Calculated properties

We ran r²SCAN on InAs (F-43m) with 6.25% of the In atoms replaced by Hg (1.1×10²¹ cm⁻³) (neutral dopant superlattice, r2SCAN+rVV10 cell parameters of the undoped host) (remark: not checked against measurements) and found that its change in the Fermi level's distance below the VBM on including SOC (rigid bands of the undoped host holding as many holes) is 0.102 eV.

When I:CdS in the wurtzite (P6₃mc) structure at [I] = 2.8×10²⁰ cm⁻³, i.e. 1.39% of the S sites (neutral dopant superlattice, r2SCAN+rVV10 cell parameters of the undoped host) is calculated with r²SCAN (remark: not checked against measurements), the SOC-induced change in EF − E_CBM (undoped host, rigid-band approximation, same electron concentration) is -0.001 eV.

When MgZnO2 (space group 26, Pmc2₁) with an Al concentration of 6.6×10²⁰ cm⁻³ on Mg sites (3.12% of them) (ordered alloy, periodic dopants in charge state q = 0, undoped lattice parameters from r2SCAN) is calculated with r²SCAN (remark: not checked against measurements), the SOC-induced change in EF − E_CBM (undoped host, rigid-band approximation, same electron concentration) is 0.000 eV.